Computed values

Ba3B2N4 in P212121 by HSE => formation energy -1.07 eV/atom
rhombohedral bismuth ferrite in R3c by HSE06, on the structure from r2SCAN+U => electronic permittivity 6.34
Ag2HgGeSe2S2 in C2 by r²SCAN => net magnetic moment 0.00 μB/atom
thortveitite-type calcium pyroarsenate by r2SCAN+rVV10 => net magnetic moment 0.00 μB/atom
orthorhombic CaTiO3 in Pnma, (001) surface by r²SCAN => ionization energy 6.40 eV
Cr5Si in Cmmm by GGA-PBEsol => volume 11.2 Å³/atom
tetragonal MgPd4 in I4/m by r²SCAN => net magnetic moment 0.00 μB/atom
orthorhombic Ho2Rh5B4 in Fmmm by the RPA on formation and cohesion (on r2SCAN's orbitals) => formation energy by the RPA -0.72 eV per atom
α-Ga4GeO8 by HSE => lattice thermal conductivity along a at 300 K by the Boltzmann equation in HSE06 9.29 W/(m K), lattice thermal conductivity along b at 300 K by the Boltzmann equation in HSE06 22.15 W/(m K), lattice thermal conductivity along c at 300 K by the Boltzmann equation in HSE06 12.63 W/(m K), free path beyond which half of the heat is carried at 300 K by the Boltzmann equation in HSE06 56.5 nm, mean lattice thermal conductivity with one isotope of each element at 300 K by the Boltzmann equation in HSE06 15.09 W/(m K), share of the heat-carrying phonons' scattering that is by four-phonon collisions at 300 K by the Boltzmann equation in HSE06 4.5 %
2H-tungsten diselenide by HSE06 with spin-orbit coupling where it matters, over all directions => mean electron effective mass 0.50 m_e
tetragonal Li4Pd3 in I4/mmm by r²SCAN => width of the hyperbolic range of photon energy 0.00 eV, chroma C* 3, lightness L* 79, redness a* 1, yellowness b* 2, least plasma energy over polarisations 5.45 eV
orthorhombic BaCuSn2 in Cmcm by r2SCAN+rVV10 => shear modulus 32 GPa, Young's modulus 80 GPa
hexagonal Mg2IrSn(10-10) surface in P6_3/mmc by r²SCAN => surface energy 1.22 J/m2
monoclinic Mg2NiGe in P2_1/m by r2SCAN, with independent particles => film's extinction coefficient k at 193 nm 2.12, film's refractive index n at 193 nm 0.97, thickness for an optical density of 3 at 193 nm 53 nm
chalcopyrite-type NaPN2 by AMSET without the carriers' screening of phonons (r2SCAN's bands fitted to HSE06's, with spin-orbit coupling) => share of polar phonons in the pure crystal's scattering of electrons at 300 K 79 %, ratio of the best axis's peak power factor with electrons at 300 K by AMSET to the worst axis's at that doping 1.8, peak power factor with electrons at 300 K by AMSET along the best axis 2.5 μW/(cm K²), conductivity with 10¹⁹ electrons per cm³ at 300 K by AMSET 31 S/cm, mobility with 10¹⁹ electrons per cm³ at 300 K by AMSET 20 cm²/(V s)
orthorhombic TiV2C in Cmmm by r²SCAN => density 5.44 g/cm³, energy above competing phases 90 meV/atom, cohesive energy 5.84 eV/atom, states at Fermi level 0.66 per eV per atom